Within DFT-r2SCAN, Rb3K2IrO6 [#12] is found to have an Ir quadrupolar coupling constant CQ (absolute value) of 203 MHz and a position of the highest-frequency peak in the iridium NQR spectrum of 102 MHz.

Within r²SCAN+rVV10, In2CrTe4 [#164] is found to have a shear modulus μ of 10.3 GPa, a Young's modulus of elasticity of 27.6 GPa and a universal anisotropy index A^U of 2.4.

Li2AgRuCl8 [#10] was studied in r²SCAN shifted to the HSE06 gap, where its 589 nm refractive index equals 1.20.

Within HSE06 + SOC, holes in Rb2CrO4 [Pnma] (remark: The holes are so heavy that they may hop rather than move in bands, which the calculation assumes) is found to have a highest power factor normalised by the relaxation time at 300 K of 8.4 ×10¹⁰ W/(m K² s), a highest power factor normalised by the relaxation time at 600 K of 8.2 ×10¹⁰ W/(m K² s) and a highest power factor normalised by the relaxation time at 900 K of 6.9 ×10¹⁰ W/(m K² s).